rhombohedral Pb7SSe5Te (space group R3m, no. 160), +1.5% uniaxial deformation along [0001] by GFN1-xTB (tight binding) → E(ε) − E(0) 0.556 meV per atom, tension-positive uniaxial stress 0.458 GPa
monoclinic barium aluminum oxide (BaAl4O7) (space group C2/c, no. 15), +2.4% uniaxial deformation along [001] by MACE-MPA-0 (machine-learned potential) → E(ε) − E(0) 3.895 meV per atom, tension-positive uniaxial stress 3.650 GPa
rhombohedral Cd3Se2Te3Zn2 (space group R3m, no. 160), sheared by +2.25% between the [1-100] and [0001] axes by MACE-MPA-0+D3(BJ) (machine-learned potential) → E(ε) − E(0) 0.557 meV per atom, τ_shear 0.263 GPa
RbYO2 (space group R-3m), +1.12% shear strain between [11-20] and [1-100] by GGA-PBEsol → E(ε) − E(0) 0.457 meV per atom, τ_shear 0.774 GPa
HfTiRh6 (space group P4/mmm), +1.2% biaxial strain in the (001) plane by PET-MAD-S 1.6 (machine-learned potential) → E(ε) − E(0) 4.033 meV per atom, average of the two in-plane principal stresses (tension taken as positive) 3.617 GPa
Ba2CoB2O6 (space group R-3m), +3.6% biaxial strain in the (0001) plane by SevenNet-0 (machine-learned potential) → E(ε) − E(0) 26.05 meV per atom, average of the two in-plane principal stresses (tension taken as positive) 8.596 GPa
orthorhombic indium gallium sulfide (In2GaS) (space group Cmcm, no. 63), (010) plane strained biaxially by -3%, remaining dimensions unchanged by HSE06 hybrid DFT (remark: doubtful) → E(ε) − E(0) 15.70 meV per atom
orthorhombic Co3GeSi (space group Cmcm, no. 63), -1.6% biaxial strain parallel to (001) by PET-OMat-S (machine-learned potential) → E(ε) − E(0) 5.787 meV per atom, average of the two in-plane principal stresses (tension taken as positive) -4.934 GPa
perovskite AlNTi3, +1.5% biaxial strain parallel to (111) by PET-OMAD-S (machine-learned potential) → E(ε) − E(0) 4.188 meV per atom, average of the two in-plane principal stresses (tension taken as positive) 3.231 GPa
tetragonal strontium scandium oxide (Sr2Sc2O5) (space group P4/mmm, no. 123), (100) plane strained biaxially by -2.25%, remaining dimensions unchanged by MACE-MPA-0+D3(BJ) (machine-learned potential) → E(ε) − E(0) 10.76 meV per atom, average of the two in-plane principal stresses (tension taken as positive) -5.628 GPa
tetragonal hafnium zirconium oxide (Hf3ZrO8) (space group I-42m, no. 121), -2% biaxial strain parallel to (001) by PET-OMAD-S (machine-learned potential) → E(ε) − E(0) 15.95 meV per atom, average of the two in-plane principal stresses (tension taken as positive) -12.16 GPa
tetragonal intermetallic FePt6Ni (space group P4/mmm, no. 123), +3% biaxial strain parallel to (001) by EAM (force field) → E(ε) − E(0) 17.46 meV per atom, average of the two in-plane principal stresses (tension taken as positive) 6.259 GPa